* low-cristobalite SiO2(101) (single-silanol coverage: 4.9 nm⁻²), band of the antisymmetric Ir-C stretch of CH bonded to two C and Ir (mixed with the rock of CH2 bonded to two C; the lower in wavenumber of 2 such; one mode per cell) at the reacting site after the step O-H* + Ir(EtCp)(cod) → O-Ir(cod)* + EtCpH (cod = 1,5-cyclooctadiene), 1.6 nm² surface cell: r2SCAN+rVV10 (remark: the product may have lower forms) mean length of the stretching bonds 2.075 Å, Cartesian force constant between the bond's two atoms (along the bond) 9.5 eV/Å², share of the named motion in the band 44 %